FrRa2Ni2F9 (R3m) was studied in r2SCAN+U, where its calculated smallest direct band-gap energy E_g,dir equals 5.19 eV and its calculated E_g (with SOC) equals 4.88 eV.
Within HSE06, FrK2Cu3As2 (R-3m) is found to have a calculated smallest direct band-gap energy E_g,dir of 1.90 eV, a calculated E_g (with SOC) of 1.82 eV and a calculated smallest direct gap including spin–orbit coupling (SOC) of 1.87 eV.
Within HSE06, Cs3KAs2O5 (Cm) is found to have a calculated smallest direct band-gap energy E_g,dir of 3.78 eV and a calculated E_g (with SOC) of 3.78 eV.
cesium zinc orthophosphate (CsZnPO4) (Pnma) was studied in HSE06, where its calculated smallest direct band-gap energy E_g,dir equals 5.98 eV and its calculated E_g (with SOC) equals 5.98 eV.
Within HSE06, Ba4P2S (Fd-3m) is found to have a calculated smallest direct band-gap energy E_g,dir of 1.76 eV and a calculated E_g (with SOC) of 1.74 eV.
AgTaCl6 (R-3) was studied in HSE06, where its calculated smallest direct band-gap energy E_g,dir equals 3.07 eV, its calculated E_g (with SOC) equals 3.02 eV and its calculated smallest direct gap including spin–orbit coupling (SOC) equals 3.02 eV.
Within r2SCAN+rVV10, K3Nd2SbTe6 (C2/m) (remark: 4f levels left out) is found to have a calculated smallest direct band-gap energy E_g,dir of 2.12 eV, a calculated E_g (with SOC) of 1.88 eV and a calculated smallest direct gap including spin–orbit coupling (SOC) of 1.95 eV.
BiSbF8 (P21/m) was studied in HSE06, where its calculated smallest direct band-gap energy E_g,dir equals 5.29 eV, its calculated E_g (with SOC) equals 4.94 eV and its calculated smallest direct gap including spin–orbit coupling (SOC) equals 5.04 eV.
Within GW (G0W0 from r2SCAN), lanthanum silver oxysulfide (LaAgOS) (P4/nmm) is found to have a calculated smallest direct band-gap energy E_g,dir of 2.47 eV, a quasiparticle weight at the valence band maximum of 0.77, a QP weight at the CBM of 0.80, a calculated E_g (with SOC) of 2.46 eV and a calculated smallest direct gap including spin–orbit coupling (SOC) of 2.46 eV.
strontium ye'elimite (Sr4Al6O12(SO4)) (I-43m) was studied in HSE06, where its calculated smallest direct band-gap energy E_g,dir equals 6.13 eV and its calculated E_g (with SOC) equals 6.13 eV.
Ca2Gd2NiMnO8 (Cm) was studied in HSE06, where its calculated smallest direct band-gap energy E_g,dir equals 2.79 eV.
Within HSE06, OsO(PO4) (C2/c) is found to have a calculated smallest direct band-gap energy E_g,dir of 1.98 eV.
Rb3NaCu2F9 (P-3m1) was studied in r2SCAN, where its calculated smallest direct band-gap energy E_g,dir equals 0.63 eV.
Within HSE06, CsRbInCl3 (C2/m) is found to have a calculated smallest direct band-gap energy E_g,dir of 2.55 eV and a calculated E_g (with SOC) of 2.04 eV.
Within HSE06, CaIrF6 (C2/m) is found to have a calculated smallest direct band-gap energy E_g,dir of 2.17 eV.
Within HSE06, RbKCrO3 (P-1) is found to have a calculated smallest direct band-gap energy E_g,dir of 3.43 eV.